crystal	symmetry	system	method	remark	maximum local spin moment [μ_B]
Ru2Ir9Co	P4/mmm	biaxially strained by +1% in the (100) plane	optPBE-vdW	doubtful	0.631
Np2Te5	P42/nmc	+1.5% uniaxial strain along [110], other dimensions held	PBEsol	doubtful: the k-mesh, or the interpolation on it, may be too coarse	3.454